Computed values

Within r2SCAN, FePd₂Cu [P4/mmm] (+1.5% axial strain along [001] at fixed cross-section) is found to have a calculated band gap of 0.00 eV.

TiMoZnAl [Pmmm] was studied in SevenNet-0 (machine-learned potential), where its shear modulus (Hill average) equals 33.35 GPa, its Young's modulus (Hill average) equals 92.87 GPa, its Poisson's ratio (Hill average) equals 0.392, its longitudinal speed of sound in a polycrystal equals 5.394 km/s, its transverse speed of sound in a polycrystal equals 2.270 km/s and its elastic Debye temperature equals 308.9 K.